{"formula": "Ir2P3N", "sg": "#4", "xc": "TPSS", "remark": "doubtful: it includes the strain energy of another functional's geometry", "energy relative to the composition-weighted average of IrN2 and IrP2 in their P21/c forms [meV atom⁻¹]": 125.9}